Simulation summary

## Co3Ni (P63/mmc)
DFT-PBEsol results
energy of formation: -0.03 eV/atom

## Ag1 Hg3 Pt4 (No. 139)
DFT-r2SCAN results
energy of formation: -0.02 eV/atom

## Mg4Ni2PtO8 (C2/m)
r2SCAN+U results
energy of formation: -1.98 eV/atom

## Ba2 Nb1 O6 Y1 (No. 225)
DFT-r2SCAN results
energy of formation: -3.40 eV/atom

## F1 Ni3 O3 (No. 166)
r2SCAN+U results
energy of formation: -1.28 eV/atom

## Pa1 Rb2 Se6 Ta1 (No. 186)
DFT-PBEsol results
energy of formation: -1.10 eV/atom

## Br2 Co5 S4 (No. 6)
r2SCAN+rVV10 results
energy of formation: -0.44 eV/atom

## Lu1 Ni4 P2 (No. 136)
DFT-PBE results
energy of formation: -0.83 eV/atom